Simulation summary

Q: What does r2SCAN meta-GGA give for monoclinic ordered BeSiAs1.5P0.5 (space group C2)?
A: The rms displacement along one axis at 0 K (Be) is 0.066 Å, the rms displacement along one axis at 0 K (Si) is 0.046 Å, the rms displacement along one axis at 0 K (As) is 0.039 Å and the rms displacement along one axis at 0 K (P) is 0.046 Å.

Task: estimate the r2SCAN meta-GGA result for monoclinic ordered AgGaSe1.5S0.5 (space group C2).
Answer: rms displacement along one axis at 0 K (Ag) 0.056 Å, rms displacement along one axis at 0 K (Ga) 0.045 Å, rms displacement along one axis at 0 K (Se) 0.045 Å and rms displacement along one axis at 0 K (S) 0.053 Å

Q: What does r²SCAN+U give for Cs3Mo4O4(PO4)3 (space group P1)?
A: The rms displacement along one axis at 0 K (Cs) is 0.056 Å, the rms displacement along one axis at 0 K (Mo) is 0.034 Å, the rms displacement along one axis at 0 K (P) is 0.044 Å and the rms displacement along one axis at 0 K (O) is 0.059 Å.

Task: estimate the r2SCAN meta-GGA result for tetragonal AgMgAsO4 (space group I-4).
Answer: rms displacement along one axis at 0 K (Ag) 0.051 Å, rms displacement along one axis at 0 K (Mg) 0.054 Å, rms displacement along one axis at 0 K (As) 0.040 Å and rms displacement along one axis at 0 K (O) 0.064 Å